Relaxed structures from a DFT study of SiHI2 adsorbed on Ni/Si-terminated NiSi(111) precovered with 1.9 dmap per nm²

They can include metastable forms and reference structures, such as a clean host or a free molecule. Learned potentials proposed many of the starting structures, and made any amorphous part.

A slab (C15H37I2N3Ni56O3Si65), relaxed in rev-vdW-DF2 with the first 68 atoms held:
181
Lattice="12.7812 0 0 -2.3901 12.0786 0 0 0 25" pbc="T T F"
Si 12.391 1.375 6
Si 5.402 4.395 6
Si 11.195 7.415 6
Si 4.207 10.434 6
Ni 7.761 0.351 6.214
Ni 0.773 3.371 6.214
Ni 6.566 6.391 6.214
Ni -0.422 9.41 6.214
Si 2.795 2.331 6.349
Si 8.588 5.351 6.349
Si 1.6 8.37 6.349
Si 7.393 11.39 6.349
Si 8.068 2.721 6.425
Si 1.08 5.741 6.425
Si 6.873 8.76 6.425
Si -0.115 11.78 6.425
Ni 10.09 1.681 6.56
Ni 3.102 4.701 6.56
Ni 8.895 7.721 6.56
Ni 1.907 10.74 6.56
Si 5.46 0.657 6.774
Si 11.253 3.677 6.774
Si 4.265 6.697 6.774
Si 10.058 9.716 6.774
Ni 4.741 2.824 7.511
Ni 10.534 5.844 7.511
Ni 3.546 8.863 7.511
Ni 9.339 11.883 7.511
Ni 1.213 1.257 7.78
Ni 7.007 4.277 7.78
Ni 0.018 7.296 7.78
Ni 5.811 10.316 7.78
Si 7.483 0.404 8.517
Si 0.494 3.424 8.517
Si 6.288 6.443 8.517
Si -0.701 9.463 8.517
Ni 8.646 2.4 8.731
Ni 1.658 5.42 8.731
Ni 7.451 8.439 8.731
Ni 0.463 11.459 8.731
Si 10.668 1.36 8.866
Si 3.16 1.75 8.942
Si 3.68 4.379 8.866
Si 8.953 4.77 8.942
Si 9.473 7.399 8.866
Si 1.965 7.789 8.942
Si 2.485 10.419 8.866
Si 7.758 10.809 8.942
Ni 5.182 0.71 9.077
Ni 10.975 3.73 9.077
Ni 3.987 6.749 9.077
Ni 9.78 9.769 9.077
Si 6.345 2.706 9.291
Si -0.643 5.725 9.291
Si 5.15 8.745 9.291
Si -1.838 11.765 9.291
Ni -0.167 1.853 10.028
Ni 5.627 4.873 10.028
Ni -1.362 7.892 10.028
Ni 4.432 10.912 10.028
Ni 9.087 0.286 10.296
Ni 2.099 3.305 10.296
Ni 7.892 6.325 10.296
Ni 0.903 9.345 10.296
Si 8.368 2.453 11.033
Si 1.38 5.472 11.033
Si 7.173 8.492 11.033
Si 0.185 11.512 11.033
Ni 3.738 1.442 11.244
Ni 9.515 4.471 11.271
Ni 2.538 7.486 11.254
Ni 8.338 10.51 11.256
Si 5.754 0.376 11.431
Si 11.531 3.392 11.416
Si 4.573 6.413 11.419
Si 10.359 9.431 11.437
Si 2.833 9.868 11.431
Si 11.03 0.796 11.45
Ni 6.043 2.726 11.542
Si 4.038 3.81 11.469
Si 9.831 6.835 11.455
Ni -0.94 5.742 11.552
Ni 4.858 8.787 11.565
Ni -2.125 11.782 11.56
Si 1.46 1.7 11.736
Si 0.238 7.755 11.748
Si 6.054 10.774 11.747
Si 7.219 4.736 11.76
Ni 6.511 6.955 12.596
Ni 0.649 3.921 12.68
Ni 7.629 0.893 12.757
Ni 2.953 5.363 12.843
Ni -0.564 9.964 12.77
Ni 9.947 2.32 12.881
Ni 8.759 8.359 12.881
Ni 1.764 11.393 12.882
Si 3.421 1.391 13.636
Si 9.148 4.357 13.64
Si 2.172 7.393 13.617
Ni 3.328 9.464 13.619
Si 7.989 10.402 13.636
Ni 11.535 0.396 13.665
Ni 4.562 3.483 13.696
Ni 10.348 6.407 13.67
Si 6.618 2.594 13.814
Si -0.337 5.573 13.847
Ni 1.105 1.686 13.904
Ni -0.126 7.747 13.932
Si 5.25 8.402 13.903
Ni 5.681 10.641 13.92
Si -1.588 11.6 13.891
Si 11.884 2.701 14.028
Ni 6.838 4.778 13.953
Si 4.871 5.885 14.003
Si 10.624 8.711 14.102
Si 3.686 11.731 14.053
Si 9.348 0.55 14.267
Si 2.355 3.614 14.251
Si 8.155 6.617 14.258
Si 1.192 9.615 14.288
O 11.866 3.266 15.64
O 5.957 0.176 15.666
O 10.455 9.173 15.732
H 9.869 3.432 15.934
H 8.443 9.379 16.021
H 3.952 0.178 16.084
H 8.163 2.818 16.178
N 9.263 0.996 16.337
H 6.685 8.613 16.319
H 11.379 0.987 16.394
N 7.945 6.887 16.368
H 5.839 7.05 16.423
N 1.277 9.732 16.386
H 3.368 9.96 16.389
H 7.201 1.373 16.517
C 10.757 3.071 16.494
Si 1.93 4.077 16.534
H 6.981 5.005 16.52
H 0.473 7.771 16.527
H 2.262 7.851 16.516
H 10.028 6.976 16.631
C 9.337 9.021 16.575
H 5.742 11.312 16.639
H -0.077 11.377 16.558
C 2.514 11.95 16.565
C 8.138 1.882 16.743
H 8.767 4.973 16.681
H -0.793 9.765 16.735
H 7.517 11.108 16.745
C 10.557 1.577 16.831
C 6.714 7.614 16.77
H 0.819 4.993 16.937
C 7.857 5.521 16.942
C 1.347 8.333 16.889
C 2.498 10.441 16.866
C 9.144 7.544 16.962
C 0.077 10.376 16.977
C 6.677 11.761 17.002
H 11.1 4.975 17.455
H 9.778 10.919 17.534
H 5.122 1.763 17.608
C 10.936 3.926 17.743
I 3.873 5.171 17.746
C 5.096 0.688 17.837
H 8.214 2.086 17.827
C 9.549 9.881 17.819
H 10.567 1.434 17.927
I 1.518 1.992 17.909
H 6.682 7.69 17.873
H 7.762 5.593 18.04
H 1.362 8.348 17.992
H 2.55 10.268 17.957
H 9.051 7.444 18.06
H 0.211 10.452 18.071
H 6.635 11.907 18.096
H 6.032 0.402 18.344
H 11.803 3.585 18.326
H 10.042 3.866 18.383
H 10.388 9.493 18.418
H 4.261 0.512 18.529
H 8.65 9.873 18.454

A slab (C15H37I2N3Ni56O3Si65), relaxed in rev-vdW-DF2 with the first 68 atoms held:
181
Lattice="12.7812 0 0 -2.3901 12.0786 0 0 0 25" pbc="T T F"
Si 12.391 1.375 6
Si 5.402 4.395 6
Si 11.195 7.415 6
Si 4.207 10.434 6
Ni 7.761 0.351 6.214
Ni 0.773 3.371 6.214
Ni 6.566 6.391 6.214
Ni -0.422 9.41 6.214
Si 2.795 2.331 6.349
Si 8.588 5.351 6.349
Si 1.6 8.37 6.349
Si 7.393 11.39 6.349
Si 8.068 2.721 6.425
Si 1.08 5.741 6.425
Si 6.873 8.76 6.425
Si -0.115 11.78 6.425
Ni 10.09 1.681 6.56
Ni 3.102 4.701 6.56
Ni 8.895 7.721 6.56
Ni 1.907 10.74 6.56
Si 5.46 0.657 6.774
Si 11.253 3.677 6.774
Si 4.265 6.697 6.774
Si 10.058 9.716 6.774
Ni 4.741 2.824 7.511
Ni 10.534 5.844 7.511
Ni 3.546 8.863 7.511
Ni 9.339 11.883 7.511
Ni 1.213 1.257 7.78
Ni 7.007 4.277 7.78
Ni 0.018 7.296 7.78
Ni 5.811 10.316 7.78
Si 7.483 0.404 8.517
Si 0.494 3.424 8.517
Si 6.288 6.443 8.517
Si -0.701 9.463 8.517
Ni 8.646 2.4 8.731
Ni 1.658 5.42 8.731
Ni 7.451 8.439 8.731
Ni 0.463 11.459 8.731
Si 10.668 1.36 8.866
Si 3.16 1.75 8.942
Si 3.68 4.379 8.866
Si 8.953 4.77 8.942
Si 9.473 7.399 8.866
Si 1.965 7.789 8.942
Si 2.485 10.419 8.866
Si 7.758 10.809 8.942
Ni 5.182 0.71 9.077
Ni 10.975 3.73 9.077
Ni 3.987 6.749 9.077
Ni 9.78 9.769 9.077
Si 6.345 2.706 9.291
Si -0.643 5.725 9.291
Si 5.15 8.745 9.291
Si -1.838 11.765 9.291
Ni -0.167 1.853 10.028
Ni 5.627 4.873 10.028
Ni -1.362 7.892 10.028
Ni 4.432 10.912 10.028
Ni 9.087 0.286 10.296
Ni 2.099 3.305 10.296
Ni 7.892 6.325 10.296
Ni 0.903 9.345 10.296
Si 8.368 2.453 11.033
Si 1.38 5.472 11.033
Si 7.173 8.492 11.033
Si 0.185 11.512 11.033
Ni 3.746 1.431 11.235
Ni 9.506 4.469 11.271
Ni 2.56 7.488 11.299
Ni 8.352 10.514 11.255
Si 5.752 0.366 11.437
Si 11.026 0.801 11.423
Si 11.517 3.394 11.417
Si 10.358 9.422 11.432
Si 2.851 9.849 11.397
Si 4.05 3.795 11.458
Ni -0.939 5.738 11.543
Si 4.591 6.407 11.452
Si 9.829 6.827 11.457
Ni 6.051 2.72 11.551
Ni 4.888 8.773 11.578
Ni -2.116 11.803 11.578
Si 1.476 1.697 11.72
Si 0.241 7.741 11.736
Si 6.067 10.767 11.716
Si 7.203 4.756 11.78
Ni -0.478 9.942 12.584
Ni 0.649 3.86 12.669
Ni 6.476 6.995 12.708
Ni 7.602 0.89 12.758
Ni 2.924 5.288 12.839
Ni 9.943 2.308 12.873
Ni 8.745 8.348 12.888
Ni 1.762 11.339 12.865
Ni 11.487 0.362 13.613
Si 3.438 1.327 13.63
Si 9.15 4.346 13.645
Ni 10.364 6.403 13.646
Si 2.156 7.32 13.629
Ni 3.304 9.382 13.574
Si 7.956 10.374 13.632
Ni 4.541 3.446 13.7
Si 6.599 2.574 13.839
Si -0.332 5.526 13.828
Ni 5.631 10.595 13.842
Ni 1.081 1.475 13.868
Ni -0.159 7.719 13.919
Si 11.908 2.632 14.008
Ni 6.833 4.761 13.976
Si 4.832 5.834 14.006
Si 10.688 8.857 13.971
Si -1.783 11.337 13.951
Si 3.646 11.652 14.06
Si 9.322 0.495 14.222
Si 2.319 3.47 14.227
Si 1.175 9.549 14.241
Si 8.19 6.583 14.273
Si 5.106 8.289 14.257
O 11.871 3.173 15.631
O 5.885 0.02 15.688
H 9.866 3.29 15.934
O 5.41 8.617 15.905
H 3.864 0.104 16.076
H 8.14 2.606 16.235
N 9.304 0.819 16.284
H 11.416 0.856 16.295
H 10.38 6.411 16.29
N 1.168 9.606 16.342
N 8.3 6.822 16.414
H 0.442 7.61 16.443
H 7.757 8.841 16.399
H 7.234 1.111 16.531
C 10.763 2.925 16.479
Si 1.879 3.812 16.533
H 2.224 7.762 16.477
H 9.962 8.13 16.463
H -0.935 9.558 16.469
H 3.246 9.852 16.537
H 5.91 11.034 16.528
H -0.242 11.199 16.504
H 7.696 10.969 16.637
C 2.41 11.848 16.57
H 8.666 4.781 16.741
H 6.94 5.191 16.673
H 5.696 6.72 16.65
C 10.594 1.418 16.765
C 8.16 1.643 16.757
C 9.704 7.115 16.795
C 1.282 8.203 16.834
C 5.955 7.766 16.899
C -0.107 10.169 16.854
C 2.336 10.35 16.908
C 6.803 11.55 16.905
H 0.835 4.785 16.981
C 7.921 5.527 17.034
C 7.478 7.94 16.964
H 11.119 4.778 17.539
H 5.109 1.661 17.586
C 5.022 0.593 17.833
H 8.256 1.801 17.846
C 10.927 3.723 17.768
I 3.886 4.721 17.778
H 10.63 1.237 17.855
I 1.395 1.719 17.874
H 9.807 7.041 17.893
H 1.269 8.211 17.938
H 7.797 8.074 18.016
H -0.102 10.15 17.958
H 2.287 10.214 18.004
H 6.748 11.664 18.002
H 7.914 5.633 18.135
H 4.224 8.027 18.171
C 5.314 8.132 18.234
H 5.942 0.264 18.346
H 11.77 3.338 18.358
H 10.015 3.65 18.381
H 4.177 0.473 18.523
H 5.555 9.174 18.5
H 5.676 7.473 19.038
